{"formula": "alpha-LiAlO2", "sg": "R-3m", "case": "Pb substituting for Al, under +1% of biaxial strain in the (0001) plane ({111} on the underlying cubic axes), 1 in 13", "xc": "PBEsol+D3(BJ)", "calculated largest gap near EF [eV]": 3.081, "calculated energy separation between the highest filled and lowest empty states [eV]": 0.240}